Within DFT (LDA), tungsten incorporated on the titanium sublattice in TiN (titanium mononitride) (1/16 substitution) is found to have a lattice parameter a of 4.183 Å, an average of the 6 shortest interatomic distances from the doping site of 2.120 Å and a ΔV_atom/V_atom of 0.500 %.
Gallium incorporated on the zinc sublattice in Mg2Zn2TeSe3 in Fmm2 (12.5% Ga doping) was studied in DFT-PBE, where its lattice parameter a equals 8.501 Å, its b-axis lattice constant equals 8.506 Å, its unit-cell parameter c equals 12.02 Å, its average of the 4 shortest interatomic distances from the doping site equals 2.665 Å and its ΔV_atom/V_atom equals 1.304 %.
the hafnium zirconium molybdenum nitride Hf2Zr3MoN6 in Pm was studied in DFT-PBEsol, where its lattice parameter a equals 3.093 Å, its b-axis lattice constant equals 5.466 Å and its unit-cell parameter c equals 8.154 Å.
Experimentally, Ag2SO4 (Fddd) has a = 5.82 Å (oF56, on the paper's own axes) and a density of 5.45 g/cm³ (orthorhombic). orthorhombic silver sulphate in Fddd was studied in DFT-r2SCAN, where its lattice parameter a equals 5.560 Å, its b-axis lattice constant equals 10.97 Å, its unit-cell parameter c equals 12.52 Å, its ρ equals 5.424 g cm⁻³, its average nearest-neighbour interatomic distance equals 1.733 Å and its shortest interatomic distance equals 1.484 Å.
Experiment gives RuS2 (C2 type, Pa-3) a density of 6.14 g/cm³. Within DFT-r2SCAN, RuS2 (ruthenium disulphide) in Pnnm is found to have a lattice parameter a of 4.564 Å, a b-axis lattice constant of 5.648 Å, a unit-cell parameter c of 3.579 Å, a ρ of 5.947 g cm⁻³, an average nearest-neighbour interatomic distance of 2.270 Å and a shortest interatomic distance of 2.235 Å.
MgB2Si2 in P2_1/c was studied in DFT-r2SCAN, where its lattice parameter a equals 3.398 Å, its b-axis lattice constant equals 7.147 Å and its unit-cell parameter c equals 6.601 Å.
Within DFT-PBE, Pd2Cu3 in R-3m is found to have a lattice parameter a of 2.699 Å, a unit-cell parameter c of 31.98 Å, a ρ of 9.961 g cm⁻³, an average nearest-neighbour interatomic distance of 2.580 Å and a shortest interatomic distance of 2.533 Å.
Within DFT-PBE, lead incorporated on the bismuth sublattice (site 3 of 3) in t-platinum dibismuthide (16.7% Pb doping) is found to have a lattice parameter a of 6.721 Å, a unit-cell parameter c of 6.235 Å, an average of the 3 shortest interatomic distances from the doping site of 2.927 Å and a ΔV_atom/V_atom of -0.056 %.
As measured, ZrN (cubic, Fm-3m) has a density of 7.3 g/cm³ (293 K). Within DFT-PBEsol, ZrN (zirconium mononitride) in P6_3/mmc is found to have a lattice parameter a of 3.169 Å, a unit-cell parameter c of 5.649 Å, a ρ of 7.113 g cm⁻³, an average nearest-neighbour interatomic distance of 2.311 Å and a shortest interatomic distance of 2.311 Å.
Within DFT-PBEsol, MgHfTiO5 in Amm2 is found to have a lattice parameter a of 10.16 Å, a b-axis lattice constant of 3.854 Å, a unit-cell parameter c of 9.980 Å, a ρ of 5.620 g cm⁻³, an average nearest-neighbour interatomic distance of 1.952 Å and an average distance from Ti to its 6 nearest neighbors of 1.993 Å.
In the lab, CdSnP2 (chalcopyrite, I-42d) shows a density of 4.85 g/cm³ (298 K, X-ray). CdSnP2 (cadmium tin phosphide) in R3m was studied in DFT-PBEsol, where its lattice parameter a equals 4.167 Å, its unit-cell parameter c equals 20.21 Å, its ρ equals 4.805 g cm⁻³, its average nearest-neighbour interatomic distance equals 2.500 Å and its shortest interatomic distance equals 2.448 Å.
Antimony incorporated on the tin sublattice in zincblende SnGe (1/16 substitution) was studied in DFT-PBEsol, where its lattice parameter a equals 6.129 Å, its average of the 4 shortest interatomic distances from the doping site equals 2.692 Å and its ΔV_atom/V_atom equals 0.955 %.
Scandium incorporated on the aluminum sublattice (site 1 of 3) in gallium aluminum nitride GaAl3N4 in Pmc2_1 (1/12 substitution) was studied in DFT-PBE, where its lattice parameter a equals 3.177 Å, its b-axis lattice constant equals 11.01 Å, its unit-cell parameter c equals 5.098 Å, its average of the 4 shortest interatomic distances from the doping site equals 2.060 Å and its ΔV_atom/V_atom equals 2.137 %.
O substituting for N (site 3 of 3) in Sc5InN6 in P-3m1 (1 in 18) was studied in DFT-PBEsol, where its lattice parameter a equals 3.189 Å, its unit-cell parameter c equals 15.52 Å, its average of the 6 shortest interatomic distances from the doping site equals 2.282 Å and its ΔV_atom/V_atom equals -0.233 %.
Aluminum incorporated on the silicon sublattice (6-fold site) in Ni4GeSi3 in Amm2 (16.7% Al doping) was studied in DFT-r2SCAN, where its lattice parameter a equals 3.296 Å, its b-axis lattice constant equals 6.042 Å, its unit-cell parameter c equals 9.493 Å, its average of the 6 shortest interatomic distances from the doping site equals 2.404 Å and its ΔV_atom/V_atom equals 0.364 %.
Germanium incorporated on the phosphorus sublattice in Al2NP in R3m (1/7 substitution) was studied in DFT-PBE, where its lattice parameter a equals 3.445 Å, its unit-cell parameter c equals 17.82 Å, its average of the 4 shortest interatomic distances from the doping site equals 2.370 Å and its ΔV_atom/V_atom equals -0.282 %.